Calculated properties

| compound | space group | functional | density of states within about 0.4 eV of the Fermi level [states/eV per atom] |
|---|---|---|---|
| tetragonal Ge2NbSc2Ti | No. 115 | MS2 | 0.711 |
| triclinic IrPdTa10 | No. 2 | rVV10 | 0.684 |